Calculated properties

r²SCAN+rVV10 run on F_S in free-standing monolayer 2H-WS₂ under 2% biaxial tensile strain (remark: a lower bound, as the guest's own compounds aren't counted; not checked against measurements) finished: neutral defect formation energy (W-rich, F from F₂ gas) = -1.43 eV, neutral defect formation energy (S-rich, F from F₂ gas) = -0.17 eV